First-principles data

GFN1-xTB (tight binding) run on 2H-WSe2, ε_biax = -1.2% in the (0001) plane finished: energy relative to the unstrained structure = 3.493 meV atom⁻¹, average in-plane normal stress (+ tensile, − compressive) = -2.540 GPa
r²SCAN run on ZrSnO3 (R3m), ε_biax = +1% in the (0001) plane finished: energy relative to the unstrained structure = 2.570 meV atom⁻¹, average in-plane normal stress (+ tensile, − compressive) = 2.791 GPa
PET-OMAD-S (machine-learned potential) run on GaAl3AsSb3 (Cm), -1% biaxial strain in the (100) plane finished: energy relative to the unstrained structure = 2.028 meV atom⁻¹, average in-plane normal stress (+ tensile, − compressive) = -1.195 GPa
rigid-ion Morse (force field) run on TiO2 (P3_221), ε_biax = -0.75% in the (0001) plane finished: energy relative to the unstrained structure = 0.517 meV atom⁻¹, average in-plane normal stress (+ tensile, − compressive) = -0.579 GPa
GGA-PBE run on Fe3C2 (I4/mmm), ε_biax = +1.5% in the (001) plane (remark: doubtful) finished: energy relative to the unstrained structure = 5.857 meV atom⁻¹
CHGNet 0.3.0 (machine-learned potential) run on BiY2SbO7 (Imma), shear strain of +1.8% between the [001] and [010] directions finished: energy relative to the unstrained structure = 1.122 meV atom⁻¹, shear stress τ = 1.389 GPa
r²SCAN run on ZrSnS4, sheet, +2.4% uniaxial strain in its plane, at right angles to a shortest lattice vector, other dimensions held finished: energy relative to the unstrained structure = 4.272 meV atom⁻¹, uniaxial stress (tension positive) = 1.470 N/m
GGA-PBEsol run on monoclinic NaOH (P21/m), +3% uniaxial strain along [010], other dimensions held finished: energy relative to the unstrained structure = 2.430 meV atom⁻¹, uniaxial stress (tension positive) = 2.467 GPa
GGA-PBEsol run on Ag5PS4Cl2 (Amm2), shear strain of +3.38% between the [001] and [100] directions finished: energy relative to the unstrained structure = 0.949 meV atom⁻¹, shear stress τ = 0.441 GPa
WC run on SnCs2I6 double perovskite, uniaxial strain ∥ [111]: +1% finished: energy relative to the unstrained structure = 0.367 meV atom⁻¹, uniaxial stress (tension positive) = 0.281 GPa
LDA run on Ti2BiNaO6 (P4mm), ε_biax = +1% in the (001) plane finished: energy relative to the unstrained structure = 1.475 meV atom⁻¹, average in-plane normal stress (+ tensile, − compressive) = 2.182 GPa
r²SCAN run on TaNb4N5 (Cm), -3% uniaxial strain along [001], other dimensions held (remark: doubtful) finished: energy relative to the unstrained structure = 24.06 meV atom⁻¹
PET-MAD-S 1.6 (machine-learned potential) run on NbTaO5 (Pmn2_1), uniaxial strain ∥ [001]: +1.5% finished: energy relative to the unstrained structure = 2.058 meV atom⁻¹, uniaxial stress (tension positive) = 3.118 GPa
Stillinger-Weber (force field) run on ordered Zn0.5Hg0.5Te (P-4m2), ε_biax = +1% in the (001) plane finished: energy relative to the unstrained structure = 1.235 meV atom⁻¹, average in-plane normal stress (+ tensile, − compressive) = 0.633 GPa
MS2 run on 3C-SiC, ε_biax = -2% in the (001) plane finished: energy relative to the unstrained structure = 13.26 meV atom⁻¹, average in-plane normal stress (+ tensile, − compressive) = -9.787 GPa
GGA-PBEsol run on WSeTe, sheet, +2.4% biaxial strain in its plane finished: energy relative to the unstrained structure = 14.58 meV atom⁻¹, mean in-plane 2D stress (positive = tensile) = 2.839 N/m
rigid-ion Morse (force field) run on TiBaO3 (Amm2), uniaxial strain ∥ [100]: +3% (remark: doubtful) finished: energy relative to the unstrained structure = 4.397 meV atom⁻¹, uniaxial stress (tension positive) = 3.554 GPa
r²SCAN run on ZnK4P2 (R-3m), shear strain of +4.5% between the [0001] and [1-100] directions finished: energy relative to the unstrained structure = 1.115 meV atom⁻¹, shear stress τ = 0.236 GPa
MACE-MPA-0 (machine-learned potential) run on HfGeO4 (Cmmm), uniaxial strain ∥ [010]: +0.75% finished: energy relative to the unstrained structure = 0.789 meV atom⁻¹, uniaxial stress (tension positive) = 2.998 GPa
r²SCAN run on Ga3Ti2Hf3 (P6_3/mcm), ε_biax = +2.4% in the (0001) plane finished: energy relative to the unstrained structure = 19.17 meV atom⁻¹, average in-plane normal stress (+ tensile, − compressive) = 7.005 GPa
PET-MAD-S 1.6 (machine-learned potential) run on ordered Zr0.5Ti0.5Ge (Amm2), ε_biax = -2% in the (001) plane finished: energy relative to the unstrained structure = 11.57 meV atom⁻¹, average in-plane normal stress (+ tensile, − compressive) = -5.584 GPa
rigid-ion Morse (force field) run on TiSi2O6 (C222), +1.5% biaxial strain in the (001) plane finished: energy relative to the unstrained structure = 2.532 meV atom⁻¹, average in-plane normal stress (+ tensile, − compressive) = 1.736 GPa
PET-OMAD-S (machine-learned potential) run on Ta2NbMoC4 (Cm), +1.6% biaxial strain in the (001) plane finished: energy relative to the unstrained structure = 8.974 meV atom⁻¹, average in-plane normal stress (+ tensile, − compressive) = 7.978 GPa
Tersoff (force field) run on wurtzite BeO (P6_3mc), uniaxial strain ∥ [0001]: -0.8% finished: energy relative to the unstrained structure = 0.725 meV atom⁻¹, uniaxial stress (tension positive) = -3.926 GPa
MACE-MPA-0+D3(BJ) (machine-learned potential) run on ordered In0.75Ga0.25Se (P3m1), uniaxial strain ∥ [1-100]: -1% finished: energy relative to the unstrained structure = 0.540 meV atom⁻¹, uniaxial stress (tension positive) = -0.599 GPa
PBE+D3 run on Al3P2As (C222), ε_biax = +2.4% in the (001) plane finished: energy relative to the unstrained structure = 8.987 meV atom⁻¹, average in-plane normal stress (+ tensile, − compressive) = 2.735 GPa
PET-OMat-S (machine-learned potential) run on Mn2K2O3 (P2_1/c), (100) biaxial strain, ε∥ = -2.25%, ε⊥ = 0 finished: energy relative to the unstrained structure = 7.729 meV atom⁻¹, average in-plane normal stress (+ tensile, − compressive) = -3.415 GPa
GGA-PBE run on CsCl-type AuCs (Pm-3m), uniaxial ε_[110] = +2%, ε⊥ = 0 finished: energy relative to the unstrained structure = 0.907 meV atom⁻¹, uniaxial stress (tension positive) = 0.338 GPa
PBEsol+U run on cubic SrTiO3 (Pm-3m), +1.5% uniaxial strain along [001], other dimensions held finished: energy relative to the unstrained structure = 2.572 meV atom⁻¹, uniaxial stress (tension positive) = 4.903 GPa
SevenNet-l3i5 (machine-learned potential) run on Mo2WTa (P2/m), (001) biaxial strain, ε∥ = +2%, ε⊥ = 0 finished: energy relative to the unstrained structure = 22.14 meV atom⁻¹, average in-plane normal stress (+ tensile, − compressive) = 10.22 GPa
GFN1-xTB (tight binding) run on Si3Ge2Sn (P3m1), uniaxial strain ∥ [0001]: -1% finished: energy relative to the unstrained structure = 0.910 meV atom⁻¹, uniaxial stress (tension positive) = -1.195 GPa
GGA-PBEsol run on ZnHgSeTe (P3m1), (11-20) biaxial strain, ε∥ = +3%, ε⊥ = 0 finished: energy relative to the unstrained structure = 16.97 meV atom⁻¹, average in-plane normal stress (+ tensile, − compressive) = 3.074 GPa